{"formula": "Cs24Cr7NbO28", "sg": "P1", "xc": "HSE06", "calculated Eg [eV]": 2.71}